4H-SiC [P6$_{3}$mc, hexagonal], Ti$_{\mathrm{Si}}$-Va$_{\mathrm{Si}}$ pair, on the hexagonal site of Si and the quasi-cubic site of Si, net spin 2 μB at charge -2 and 1 μB at charge -3; HISS; total mass-weighted distortion ΔQ (-2/-3): 0.96 amu^½ Å; maximum ionic displacement between the -2 and -3 charge states: 0.08 Å
α-Al$_{2}$O$_{3}$, Ag$_{\mathrm{i}}$ center, net spin 0 μB at charge +1 and 1 μB at charge 0; HSE06 hybrid DFT (remark: the same atoms are lower as another defect; one charge is never the lowest (negative U)); total mass-weighted distortion ΔQ (+1/0): 3.95 amu^½ Å; maximum ionic displacement between the +1 and 0 charge states: 0.30 Å